Calculated properties

Crystal, Space group, Case, Functional, Remark, Result
W₂C, P3̄1m, "Zr in solid solution, rich limits from the elemental reference phases or the onset of spontaneous vacancy formation, neglecting secondary compound phases", PBEsol on r²SCAN geometries, the same calculation in r2SCAN missed its lab check, "equilibrium activation energy of diffusion by W vacancies, from its most stable site (W-rich) 5.01 eV; equilibrium activation energy of diffusion by W vacancies, from its most stable site (C-rich) 4.90 eV"
WSi₂, I4/mmm, "Os in solid solution, rich limits from the elemental reference phases or the onset of spontaneous vacancy formation, neglecting secondary compound phases", RPBE on r²SCAN geometries, the same calculation in r2SCAN missed its lab check; may not be converged with the cell's size; this route is in doubt, "equilibrium activation energy of diffusion by W vacancies, from its most stable site (W-rich) 9.01 eV; equilibrium activation energy of diffusion by W vacancies, from its most stable site (Si-rich) 8.10 eV"